r2SCAN ΔSCF on r2SCAN+rVV10 geometries gives a surface Hf atom (bonded to 6 O, and to Cl of the adsorbate; 1.7 Å below the adsorbate-free surface's top heavy atom; one of 2 alike) beside the adsorbed product of the step O-H* + HfCl4 → O-HfCl3* + HCl on hydroxyl-covered monoclinic HfO<sub>2</sub>(-111) with OH densities of 2.3 nm⁻² (terminal) and 2.3 nm⁻² (bridging) (coverage 0.76 per nm²) (remark: its lab check passed, but had no case like this; the product may have lower forms; less sure for a transition metal in a compound) a Hf 4f7/2 chemical shift referenced to the substrate's own Hf 4f7/2 line of 0.14 eV, an initial-state component of the Hf 4f7/2 binding energy shift with respect to the substrate line of 0.12 eV and a final-state (screening) contribution to the Hf 4f7/2 binding energy shift from the substrate line of 0.02 eV.